compound  functional  energy change from the start [eV]
Si: the Si(001) surface with 3 Ge and 1 Si added, structure 9b79dc  Ours   (PBEsol)  -0.22
SiO2: α-quartz with 2 H added, structure e60bbc  Ours   (PBEsol)  -2.62
HfO2: monoclinic HfO2 with 1 Al and 1 N added, and 1 Hf and 2 O removed, in charge state −2, structure 8bb4bd  Ours   (PBEsol)  -0.30
GaN: GaN with 1 Mg, 2 O and 1 H added, and 1 N removed, in charge state −2, structure 6de7c2  DFT-r2SCAN  -1.31